| crystal | space group | system | functional | remark | result |
|---|---|---|---|---|---|
| Mg14NbBi | P-6m2 | neutral Mg vacancy (next to 10 Mg and 2 Nb), 48-atom cell | OFR2 | - | DOS near E_F (about ±0.4 eV) 0.502 states/eV per atom |
| MgCuPI | Pmm2 | neutral P vacancy, 32-atom cell | DFT-PBEsol | - | DOS near E_F (about ±0.4 eV) 0.250 states/eV per atom |
| C14 NbCo2 | P63/mmc | Ni substituting for Co (site 1 of 2), 1 in 24 | DFT-r2SCAN | - | DOS near E_F (about ±0.4 eV) 1.117 states/eV per atom; spin polarisation in the vicinity of the Fermi level -18.76 %; total spin moment per cell 44.87 Bohr magnetons; largest on-site spin moment 1.833 Bohr magnetons |
| Sc6As2P3S | P-1, No. 2 | Y_Sc defect (next to 1 As, 3 P and 2 S), 1 in 18 | DFT-PBEsol | - | DOS near E_F (about ±0.4 eV) 0.209 states/eV per atom |
| Co3Pt2Ni3 | P-4m2, No. 115 | - | DFT-r2SCAN | - | DOS near E_F (about ±0.4 eV) 0.842 states/eV per atom; spin polarisation in the vicinity of the Fermi level -67.34 %; largest on-site spin moment 2.084 Bohr magnetons |
| SrInSn4 | Immm, No. 71 | - | DFT-HSE06 | - | DOS near E_F (about ±0.4 eV) 0.367 states/eV per atom |
| PdAu3Cu2In3 | P-62m, No. 189 | B_i (q = 0) defect, 27-atom cell | DFT-PBEsol | - | DOS near E_F (about ±0.4 eV) 0.283 states/eV per atom |
| Nb3CrAl2C2 | P3m1, No. 156 | Zn_Al defect (15-fold site), 1 in 8 | DFT-HSE06 | - | DOS near E_F (about ±0.4 eV) 0.305 states/eV per atom |
| Nb3Mo3Al2C4 | P3m1, No. 156 | V_Mo (q = 0) defect (site 1 of 3), 48-atom cell | HISS | - | DOS near E_F (about ±0.4 eV) 0.316 states/eV per atom |
| Ga7AlN6As2 | P3m1, No. 156 | Zn_Ga defect (site 4 of 7), 1 in 21 | HISS | - | DOS near E_F (about ±0.4 eV) 0.053 states/eV per atom |
| TaMo3Se8 | Pm, No. 6 | - | GFN1-xTB (tight binding) | doubtful: the average over energy may be far from the value at the Fermi level itself, and can even change the other way | DOS near E_F (about ±0.4 eV) 0.578 states/eV per atom |
| RuPt2CuAl2 | P-4m2, No. 115 | Cu_i (q = 0) defect, 24-atom cell | DFT-r2SCAN | - | DOS near E_F (about ±0.4 eV) 0.609 states/eV per atom |
| Zr2InGa2 | P4/mbm | neutral Zr vacancy, 30-atom cell | DFT-HSE06 | - | DOS near E_F (about ±0.4 eV) 0.342 states/eV per atom |
| Ag2CrO2 | P-3m1 | neutral O vacancy, 35-atom cell | DFT-PBEsol | - | DOS near E_F (about ±0.4 eV) 0.431 states/eV per atom; spin polarisation in the vicinity of the Fermi level 77.88 %; total spin moment per cell 18.83 Bohr magnetons; largest on-site spin moment 2.295 Bohr magnetons |
| ordered Mg0.25Zn0.75La | Pmmm, No. 47 | Sr_La defect (next to 6 La, 2 Mg and 6 Zn), 1 in 16 | DFT-HSE06 | - | DOS near E_F (about ±0.4 eV) 0.813 states/eV per atom |
| Ti4NiAgAl6 | Imm2, No. 44 | - | SCAN+rVV10 | - | DOS near E_F (about ±0.4 eV) 0.642 states/eV per atom |
| LaRhSn3 | I4mm, No. 107 | V_La (q = 0) defect, 25-atom cell | optB88-vdW | - | DOS near E_F (about ±0.4 eV) 0.385 states/eV per atom |
| Ca2PdAl3 | R-3m, No. 166 | - | AM05 | - | DOS near E_F (about ±0.4 eV) 0.490 states/eV per atom |
| IrCo2Al4 | R-3m, No. 166 | Co_Ir (q = 0) defect, 28-atom cell | v2-sregTM | - | DOS near E_F (about ±0.4 eV) 0.625 states/eV per atom |
| SrRh2O6 | P-31m | - | DFT-r2SCAN | - | DOS near E_F (about ±0.4 eV) 0.416 states/eV per atom; spin polarisation in the vicinity of the Fermi level -58.25 %; largest on-site spin moment 0.919 Bohr magnetons |
| rock-salt CdTe | Fm-3m | - | DFT-r2SCAN | - | DOS near E_F (about ±0.4 eV) 0.461 states/eV per atom |
| La6Ir2CoAu | R3, No. 146 | - | AM05 | - | DOS near E_F (about ±0.4 eV) 0.806 states/eV per atom |
| D03 Fe3Ga | Fm-3m, No. 225 | vanadium-on-iron substitution (next to 4 Fe and 4 Ga), 1 in 24 | DFT-r2SCAN | doubtful | DOS near E_F (about ±0.4 eV) 0.709 states/eV per atom; spin polarisation in the vicinity of the Fermi level -53.64 %; total spin moment per cell 56.93 Bohr magnetons; largest on-site spin moment 2.756 Bohr magnetons |
| Pd8Ga2Ge | Immm, No. 71 | Ga_Pd (q = 0) defect (next to 2 Ga, 2 Ge and 8 Pd), 33-atom cell | DFT-r2SCAN | - | DOS near E_F (about ±0.4 eV) 0.332 states/eV per atom |